When vacancy-mediated vanadium diffusion in hexagonal NbSi2 in No. 180 (at a Nb lattice site with a paired Nb vacancy, rich limits bounded by the pure elements or by spontaneously forming vacancies, no competing compounds included) is calculated with optB86b-vdW on r2SCAN geometries (remark: the same calculation in r2SCAN missed its lab check; an upper bound; diffusion in real samples may be far faster), the Q with thermal equilibrium vacancies (Nb-rich limit) is 8.35 eV and the Q with thermal equilibrium vacancies (Si-rich limit) is 6.76 eV.
We ran DFT (PBEsol) on wurtzite AlN with Hf on 2.08% of the cation sites and C on 2.08% of the anion sites (stress-free, one quasi-random Al47HfCN47 cell, uniform polarization reversal through the layered hexagonal structure) (remark: not checked against measurements) and found that its polarisation switching barrier is 183.7 meV per formula unit, its energy difference between the reversed and initial states at fixed dopant positions is 3.4 meV per formula unit and its Ps along c (ΔP/2) is 131.1 μC cm⁻².
We ran hybrid DFT (HSE06) on the complex formed by a La atom occupying a Hf lattice site and a Ta atom occupying a Hf lattice site in orthorhombic HfO2 in No. 29 (ground-state configuration in each charge state) (remark: the supercell may bias an open shell's anisotropy; not checked against measurements) and found that its lowest diagonal component of the elastic dipole tensor in its principal axes, for charge state -3 and a Fermi level at the valence band edge (positive if it swells the crystal) is 15.1 eV, its intermediate principal component of the defect elastic dipole in charge state -3, Fermi energy at the valence-band maximum, positive for a defect that expands the host is 20.2 eV and its highest elastic dipole principal value for the defect with charge -3, Fermi level at the top of the valence band (expansion positive) is 39.3 eV.
When the complex formed by a Mg atom occupying an Al lattice site and interstitial H in wurtzite AlN (total spin moment of 1 μB in the +1 charge state and 0 μB in the 0 charge state) is calculated with HISS, the mass-weighted displacement ΔQ between charge states +1 and 0 is 1.42 amu^½ Å and the largest shift in atomic position between the relaxed +1 and 0 charge states is 0.19 Å.
We ran r2SCAN+rVV10 on a t-HfO2 (101) slab in vacuum (P42/nmc, 6 cation layers) (indexed on a 3.6 × 3.6 × 5.2 Å cell, 2 H2O adsorbed on each face, 2 Gd substituting for Hf and 1 O vacancy per 45 Å² cell, dopants in the central layers) (remark: not checked against measurements; the doped film is only metastable; sensitive to the arrangement of H) and found that its average change in bond vectors upon doping, cation layer 1 counted from the side whose vacuum level is higher before doping is 0.05 Å, its average change in bond vectors upon doping, cation layer 2 counted from the side whose vacuum level is higher before doping is 0.11 Å, its average change in bond vectors upon doping, cation layer 3 counted from the side whose vacuum level is higher before doping is 0.24 Å, its average change in bond vectors upon doping, cation layer 4 counted from the side whose vacuum level is higher before doping is 0.50 Å, its average change in bond vectors upon doping, cation layer 5 counted from the side whose vacuum level is higher before doping is 0.42 Å and its average change in bond vectors upon doping, cation layer 6 counted from the side whose vacuum level is higher before doping is 0.17 Å.
We ran DD-r2SCAN on the complex formed by a C atom occupying an O lattice site and a vacant O site in β-Ga2O3 in No. 12 (first O site 4-coordinate by Ga, mean 2.01 Å, second O site 3-coordinate by Ga, mean 1.87 Å, spin-only moments 1 μB (charge +3) and 0 μB (charge +2)) (remark: one charge is never the lowest (negative U); the pair isn't bound at some charges; such barriers missed their lab check, and real ones can be far lower) and found that its classical electron-capture energy barrier from the crossing of the configuration-coordinate curves, initial charge +3 is 1.02 eV and its nonradiative electron capture barrier in the Marcus approximation, charge state +3 before capture is 1.00 eV.
We ran hybrid DFT (HSE06) on H interstitial near the Si(111) interface with SiO2 (depth 9.0 Å in Si (interface 2), bonded to 2 Si in charge state +1 and to 1 Si in charge state -1) (remark: one site in one model; a metastable level; this method missed its lab check) and found that its (0/-1) charge transition level above the VBM of amorphous SiO2 is 4.34 eV and its Ec − E(0/-1), amorphous SiO2 is 3.13 eV.
We ran HSE06 on r2SCAN geometries on an O vacancy holding one H (charge 0; as H on metal; the missing O was bonded to 2 In and 1 Zn; nearest metals Zn at 1.9 Å, In at 2.1 Å, In at 2.9 Å, In at 3.2 Å and In at 3.4 Å) in amorphous InZnO_x (In/Zn = 1/1) (remark: not checked against measurements; a learned potential made the glass; it may ionize in a larger cell; this form is never the stable one in HSE06) and found that its standard deviation σ of the entire In, Ga and H hyperfine pattern in ESR is 769.5 mT, its standard deviation of the full EPR spectrum due to In, Ga and H hyperfine splittings excluding the largest-contributing nucleus is 20.0 mT and its normalized participation ratio of the spin density (~160-atom cell) is 0.023.
We ran r2SCAN+rVV10//rev-vdW-DF2 on the reaction SiH3CH3* → SiH2CH3* + H* on Ni/Si-terminated NiSi(111) precovered with 1.9 acac per nm² (1.54 nm² cell, acac: acetylacetonate) (remark: the same calculation in rev-vdW-DF2 missed its lab check on clean surfaces' barriers) and found that its activation energy (Ea) relative to the adsorbed reactant state is 0.21 eV, its activation energy of the reverse reaction from the separately adsorbed products is 1.44 eV and its transition-state energy referenced to the vapour-phase reactant is -0.22 eV.
When an Ag atom occupying a Si lattice site in zinc blende Si0.5Ge0.5 in No. 216 (an ordered alloy, charge -2, spin 1/2, about C1 symmetry, nucleus: Si with 4 Ge at 2.39 to 2.41 Å, 6.06 Å from the atom with the most spin) is calculated with DD-PBE0 on HSE06 geometries, the Voronoi atomic spin population ρ is 0.028 electrons.
We ran ωB97M-V/SMD//B3LYP-D4 on Si-Si cleavage by OH⁻(aq) in silicon modeled as the Si(OH)3-Si(OH)3 cluster (3 added explicit waters, c(etchant) = 1 mol/L, along the associative path) (remark: this method missed its lab check) and found that its electronic energy of the pre-reaction complex with respect to the separated reactants is -106.7 kJ mol⁻¹, its electronic energy of TS1 (Si–O bond formation) relative to the isolated reactants is -69.5 kJ mol⁻¹, its relative electronic energy of the first intermediate (adduct, separated reactants = 0) is -92.6 kJ mol⁻¹, its electronic energy of the second transition state (Si–Si bond breaking) with respect to the isolated reactants is -57.2 kJ mol⁻¹, its electronic energy of the bond-cleaved second intermediate (new substituent at the center) measured from the reactants at infinite separation is -101.7 kJ mol⁻¹ and its ΔE_elec of the third TS (2 H transfers) relative to the isolated reactants is -79.0 kJ mol⁻¹.
When an O atom (bonded to 2 In and 1 Zn at 1.91 to 2.10 Å) in amorphous In-Zn oxide (In:Zn = 1:2) (defect-free, quenched sample 5) is calculated with LAK on r2SCAN geometries (remark: such values missed their lab check; a learned potential made the glass), the C_Q(¹⁷O) is 4.44 MHz.
We ran ωB97M-V/C-PCM//B3LYP-D4 on the aqueous cleavage of the Si-N bond of Si(NH2)2F-N(SiH3)2 (a cluster model of silicon nitride) by H2PO4⁻ (3 further explicit waters, etchant at 1 mol/L, associative path) (remark: this method missed its lab check; probably overstates the barrier, as another protonated group would leave first; ωB97M-V's Si-N barriers are far below those from measured etch rates) and found that its ΔG‡ at 25 °C (maximum rise in G from the reactants or any prior minimum) is 62.6 kJ mol⁻¹ and its decadic logarithm of the Eyring–Polanyi rate per bond in s⁻¹ at 25 °C with etchant at 1 mol dm⁻³ is 1.8.
When a Si atom (in C3H9Si; bonded to 3 C, and to Rh of the surface) of the adsorbed product of the step SiMe3(NMe2) → SiMe3* + NMe2* on bare (111)-oriented rhodium surface (at a coverage of 1.01/nm²) is calculated with r2SCAN+rVV10 (remark: the product may have lower forms), the Si-C bond distance is 1.89 Å, the bond length between adsorbate Si and surface Rh is 2.34 Å and the Δz above the uppermost heavy atom of the adsorbate-free surface is 2.4 Å.
When a SiH2I2 adsorbate on Si-terminated Mo3Si(110) bearing 14.8 F atoms nm⁻² (simulation cell of 1.35 nm² in the surface plane) is calculated with optB88-vdW//rev-vdW-DF2 (remark: the same calculation in rev-vdW-DF2 missed its lab check on clean surfaces; the surface itself rearranges; the layer rearranges into a lower form than its reference; an adsorbed state may be short-lived; it may split as it lands; may include a further rebuilding of the surface), the E_ads (negative if bound) is -0.54 eV.
When the reaction WF6 → WF5* + F* (dissociative adsorption) on bare Ti(0001) facet (1.19 nm² slab cell) is calculated with rev-vdW-DF2//r2SCAN+rVV10 (remark: not checked against measurements; its electronic state is in doubt; other bonds change too; r2SCAN+rVV10's magnetism here may be an artefact), the energy of the product relative to the separated reactants is -8.69 eV.
We ran PBE0-D3(BJ)//ωB97X-D3(BJ) on the gas-phase dissociation Co(acac)(C2H4) → Co(C2H4) + acac (acac: acetylacetonato) (remark: not checked against measurements; a ground state's spin is unsure) and found that its bond strength (BDE, 0 K) is 4.67 eV.
We ran DFT (r2SCAN) on interstitial H in amorphous In-Ti oxide (In:Ti = 5:1) (charge -1, as a hydroxyl whose O is bonded to In at 2.21 Å, In at 2.24 Å, In at 2.36 Å, with the next O 1.9 Å from H) (remark: a learned potential made the glass; this method's wavenumbers just missed their lab check) and found that its O-H stretching vibration wavenumber without anharmonic correction is 3420 cm⁻¹, its d_O-H is 0.980 Å and its Bader charge of the hydrogen atom is 0.59 e.
When the abstraction reaction SiH2I2 + Br → SiHI2 + HBr in the gas phase is calculated with CCSD(T)//ωB97X-D3(BJ), the 298 K reaction enthalpy is 0.4 kJ mol⁻¹.
We ran DFT (r2SCAN) on the In-Mn pair (In on Ag's site and Mn on Ag's site) in Ag in Fm-3m (108-site supercell, 4.11 Å apart, on lattice sites 4.11 Å apart, sharing 4 host neighbours) (remark: this method missed its lab check on indium's pairs in Cu and Ag) and found that its binding energy of the complex (positive if association is favoured) is 0.001 eV.
We ran r2SCAN+rVV10 on the reaction O-Mn(EtCp)* + H2O → O-Mn(OH)* + EtCpH (co-reactant's ligand exchange; following O-H* + Mn(EtCp)2 → O-Mn(EtCp)* + EtCpH; the grafted Mn is bonded to one O and one OH of the surface) on alpha-cristobalite SiO2 (101) surface, single silanol coverage 4.9 /nm² (1.63 nm² slab cell) (remark: this method missed its lab check on barriers) and found that its surface reaction barrier from the adsorbed reactant, E_act is 0.65 eV, its relative energy of the transition state (zero = separated reactants) is -0.14 eV, its activation energy of the reverse reaction starting from the adsorbed products is 0.56 eV and its maximum uphill energy along the full pathway through desorption, from any state to any later one is 0.89 eV.
We ran optB88-vdW//rev-vdW-DF2 on the surface step CH2CHCH2* + O* → CH2CHCH* + OH* on the (111) face of platinum (remark: not checked against measurements) and found that its ΔE of reaction with adsorbates at infinite separation is 0.22 eV.
We ran DFT (r2SCAN) on a Ga atom (bonded to 5 O; 3.61 Å from the defect) at interstitial H (charge -1; as a hydroxyl; nearest metals Ga at 2.4 Å, In at 2.7 Å, In at 2.8 Å, Ga at 2.8 Å and In at 3.0 Å) in amorphous InGaO_x (In/Ga = 2/1) (remark: such values missed their lab check; a learned potential made the glass; it may ionize in a larger cell; metals trap two of the electrons, and in HSE06 such forms are almost never as stable as charge +1; the sign means little, as η is near 1) and found that its ⁷¹Ga quadrupole coupling C_Q (eQV_zz/h) is 13.5 MHz and its electric-field-gradient (EFG) asymmetry η is 0.93.
We ran DFT (r2SCAN) on an O atom (bonded to 1 In, 1 Ga and 1 Zn; 3.28 Å from the defect) at an O vacancy (charge +2; the missing O was bonded to 1 In, 1 Ga and 2 Zn; nearest metals Ga at 1.9 Å, Zn at 2.3 Å, Zn at 2.3 Å, In at 2.8 Å and Zn at 3.4 Å) in amorphous In-Ga-Zn oxide (In:Ga:Zn = 1:3:2) (remark: not checked against measurements; a learned potential made the glass; without the cell's charged background, about 0.2 eV higher per unit of positive charge; with the core hole its sign may differ) and found that its ΔEB(O 1s, initial state) with respect to the pristine-film O average is 0.22 eV and its initial-state contribution to the O 1s binding energy shift, referenced to the same atom with no defect present is 0.22 eV.
When one Se atom on free-standing monolayer 1H-WSe2 with two Se vacancies, one in each face and as close as they can be is calculated with r2SCAN+rVV10 (remark: barely checked against measurements), the binding energy at the most stable site (relative to the free atom, positive if bound) is 5.06 eV and the relative stability vs an adatom on the pristine sheet at the deepest site (negative = more stable) is -3.80 eV.
We ran harmonic transition-state theory on r2SCAN+rVV10//rev-vdW-DF2 on the reaction CH3CH(CH3)OH* → CH3CH(CH3)O* + H* on Ru(0001) precovered with 3.1 Me-amd per nm² (1.59 nm² cell, Me-amd: N,N'-dimethylacetamidinate) (remark: the same calculation in rev-vdW-DF2 missed its lab check on clean surfaces' barriers; may be too fast, as any rise to the separated fragments isn't counted) and found that its lg(k_fwd/s⁻¹) at 200 °C is 7.1, its lg(k_fwd/s⁻¹) at 300 °C is 7.8, its lg(k_fwd/s⁻¹) at 400 °C is 8.4 and its log₁₀ of the reaction probability per gas-surface collision at 300 °C, without blocking by the layer is -4.3.
When interstitial Co in PbZrO3 in Pbam (in the growth that favours it most, with chemical potentials relative to the elements of 0 eV for Co) is calculated with r2SCAN with HSE06 band edges (remark: a lower state may be missing; an unsure finite-size correction; not checked against measurements), the E_form at the VBM (q = +5) is -5.15 eV.
When wurtzite AlN co-doped with Ti on 8.33% of cation sites and C on 8.33% of anion sites (stress-free, one Al44Ti4C4N44 SQS, most favourable unconstrained ferroelectric reversal path identified in a cell of 48 f.u.) is calculated with DFT-LDA (remark: not checked against measurements), the polarisation switching barrier is 84.6 meV per formula unit.
When the gas-phase ligand exchange Mo((CH3)3CN)2(N(CH3)2)2 + BH3 → MoH((CH3)3CN)2(N(CH3)2) + BH2N(CH3)2 is calculated with PW6B95-D3(BJ)//ωB97X-D3(BJ) (remark: not checked against measurements), the 298 K reaction enthalpy is -115.8 kJ mol⁻¹.
When the reaction Si-Si + HCl → Si-Cl + H-Si of one molecule with one Si-Si bond in non-crystalline SiOₓ of composition x = 1.75 (Si40O70 cell) (at one 2.35 Å bond picked for a low transition state, with the attacked Si bonded to 3 O and 1 Si, and the leaving Si to 3 O and 1 Si at angles of 105°, 112° and 116° to the bond, with the molecule beside it, before it reacts) is calculated with r2SCAN+rVV10 (remark: the glass is a bond-switching model), the Si–Si distance between the attacked center and the leaving atom is 2.35 Å, the distance between the attacked Si and the Cl of the molecule is 4.06 Å, the r(Cl_mol···H_transferred) is 1.29 Å and the distance between the leaving-group silicon and the transferring hydrogen is 5.39 Å.
When interstitial Mg in tetragonal Ta4N5 in No. 87 is calculated with DFT (r2SCAN), the net Bader charge of magnesium is 1.72 e, the local magnetic moment on Mg is 0 μ_B, the V_rel is 4.8 Å3 and the shortest magnesium-nitrogen distance is 2.13 Å.
When an O atom (of a hydroxyl; neighbours Zn at 2.04 Å (which has 4 O), Zn at 2.06 Å (4 O), In at 2.47 Å (6 O); H at 0.989 Å; 0.99 Å from the defect) at interstitial H (charge +1; as a hydroxyl; nearest metals Zn at 2.4 Å, Zn at 2.4 Å, Zn at 2.5 Å, In at 2.7 Å and Zn at 2.7 Å) in amorphous InZnO_x (In/Zn = 1/5) (smeared by 1 eV, energy axis anchored to the peak position measured for ZnO) is calculated with LAK with a full core hole on r2SCAN geometries (remark: such values missed their lab check; a learned potential made the glass), the O K-edge absorption onset at a cross section of 0.25 Mb is 533.20 eV, the intensity-weighted mean energy of the O K-edge absorption (528–548 eV) is 539.50 eV, the position of the 1st of 3 absorption peaks at the O K edge is 535.5 eV, the hν at the 2nd of 3 O K-edge absorption maxima is 538.7 eV and the energy of the 3rd of 3 absorption maxima at the oxygen K edge is 547.3 eV.